DFT results

r²SCAN gives In2SnTeO8 (Cmmm) a vibrational free energy (50 K) of 69 meV/atom, a vibrational free energy (100 K) of 68 meV/atom, a vibrational free energy (200 K) of 59 meV/atom, a vibrational free energy (298 K) of 43 meV/atom, a vibrational free energy (600 K) of -41 meV/atom and a vibrational free energy (1000 K) of -207 meV/atom.

r2SCAN+rVV10 and r2SCAN predicts that Al₂BaTe₄ (P4/nbm) has a strongest infrared line of 286 cm-1, a strongest infrared line's intensity of 944 km/mol, a total infrared intensity of 1822 km/mol and a highest polar longitudinal frequency of 367 cm-1.